First-principles data

We ran HSE06 on the Co_Mg defect in VMgO₃ [Cmcm] (1 in 6) and found that its lattice constant a is 5.268 angstrom, its length of lattice vector b is 10.07 angstrom, its c is 5.222 angstrom, its average bond length at the dopant site (5 nearest neighbors) is 2.039 angstrom and its relative change in volume per atom is 0.227 %. We ran r²SCAN+D3(BJ) on vanadium replacing Ta in TaZrS₂Te₂ [P3m1] (1 in 4) and found that its lattice constant a is 3.689 angstrom, its c is 12.70 angstrom, its average bond length at the dopant site (3 nearest neighbors) is 2.499 angstrom and its relative change in volume per atom is 0.928 %. When the Mo_Ti defect (site 1 of 7) in WTi₇C₆N₂ [Pm] (1 in 14) is calculated with r2SCAN, the lattice constant a is 5.272 angstrom, the length of lattice vector b is 3.046 angstrom, the c is 10.10 angstrom, the average bond length at the dopant site (6 nearest neighbors) is 2.169 angstrom and the relative change in volume per atom is 0.045 %. We ran r2SCAN on In substituting for Sn in Zr5SnSb2 [C2/c] (1 in 4) and found that its lattice constant a is 12.57 angstrom, its length of lattice vector b is 11.22 angstrom, its c is 5.671 angstrom, its average bond length at the dopant site (10 nearest neighbors) is 2.963 angstrom and its relative change in volume per atom is 0.015 %. When the Ag_Cd defect (site 2 of 3) in Cd₃PI₃ [Pm] (1 in 12) is calculated with HSE06, the lattice constant a is 7.330 angstrom, the length of lattice vector b is 4.490 angstrom, the c is 7.852 angstrom, the mean shortest interatomic distance from the doping site is 2.539 angstrom and the relative change in volume per atom is -1.099 %. We ran r2SCAN on Au₉MnTa₂ [P4/mmm] and found that its lattice constant a is 4.137 angstrom, its c is 12.34 angstrom, its density is 17.22 g/cm3, its average distance from each atom to its closest neighbor is 2.899 angstrom and its mean Ta–neighbor distance (12 nearest neighbors) is 2.917 angstrom. We ran r2SCAN on Mn substituting for Si in Ta2Si [I4/mcm] (1 in 8) and found that its lattice constant a is 6.179 angstrom, its c is 5.032 angstrom, its average bond length at the dopant site (10 nearest neighbors) is 2.568 angstrom and its relative change in volume per atom is 0.015 %. We ran r2SCAN on Sr2PdPt3Sb4 [P-4m2] and found that its lattice constant a is 4.708 angstrom and its c is 10.56 angstrom.